Calculated properties

Within MACE-MPA-0 (machine-learned potential), MnWCoNi (#69) is found to have a bulk modulus of 187 GPa.
Within PBE, CdZn3O4 (#8) (remark: doubtful: it includes the strain energy of another functional's geometry) is found to have a formation energy of -1.31 eV/atom.